Simulation summary

Task: estimate the optB88-vdW//rev-vdW-DF2 result for Ru(dmbd)(CO)3 adsorbed on Ru(10-15) precovered with 5.9 O per nm² (1.69 nm² cell, dmbd: 2,3-dimethylbutadiene) (remark: the same calculation in rev-vdW-DF2 missed its lab check on clean surfaces; the search may have missed a lower arrangement of the layer).
Answer: Ead (negative = bound) -3.13 eV

Task: estimate the HSE06-D3//r2SCAN+rVV10 result for Ta(NtBu)(NEt2)3 adsorbed on fluorinated β-Ga2O3(010), with 2.9 terminal F and 8.7 bridging F per nm² (coverage 0.49 per nm², intact) (remark: not checked against measurements; the surface is metastable, as it has a lower form).
Answer: energy of adsorption, negative when adsorption is favorable -2.93 eV